Calculated properties

Ba2OClF (Cmme); r2SCAN+rVV10; shear modulus 10 GPa; Young's modulus 26 GPa
CuGa5S4 (I-4); r2SCAN meta-GGA; shear modulus 35 GPa; Young's modulus 89 GPa
Li2Eu2H5F (P4/mmm); r2SCAN meta-GGA; shear modulus 51.7 GPa; Young's modulus 118 GPa
UB (C2/m); r2SCAN meta-GGA; shear modulus 166 GPa; Young's modulus 388 GPa
NaIn (Fd-3m); r2SCAN meta-GGA; shear modulus 17 GPa; Young's modulus 43 GPa
Gd2Rh11H7 (P4/mmm); r2SCAN meta-GGA; shear modulus 66 GPa; Young's modulus 176 GPa
LuNiGe2 (Cmcm); r2SCAN meta-GGA; shear modulus 35 GPa; Young's modulus 94 GPa
FeRhO2(OH)2 (P2_1/c); r2SCAN meta-GGA; shear modulus 93 GPa; Young's modulus 240 GPa
La3Ce4Th4 (I4/mmm); r2SCAN meta-GGA; shear modulus 26 GPa; Young's modulus 64 GPa
Li2Pt4ZnAl (P4/mmm); r2SCAN meta-GGA; shear modulus 56 GPa; Young's modulus 150 GPa
Na2ZnS2 (Ibam); DFT (PBE); shear modulus 13.4 GPa; Young's modulus 35 GPa
TlScSb2O8 (Imm2); r2SCAN+rVV10; shear modulus 66 GPa; Young's modulus 177 GPa
MnO (manganese(II) oxide) (I-4m2); r2SCAN+rVV10; shear modulus 22 GPa; Young's modulus 63 GPa; vs experimental value: MnO (cubic, Fm-3m): Young's modulus = 173 GPa (293 K, polycrystal average from single-crystal data); MnO (rock salt, Fm-3m): shear modulus = 68.9 GPa (single crystal, 303 K, Hill average from single-crystal constants, resonance)
cubic Laves phase HfZn2; DFT (PBE); shear modulus 59.5 GPa; Young's modulus 151 GPa
TbNiGa (P-62m); DFT (PBE); shear modulus 33 GPa; Young's modulus 89 GPa
δ′-dititanium nitride; r2SCAN meta-GGA; shear modulus 114.7 GPa; Young's modulus 287 GPa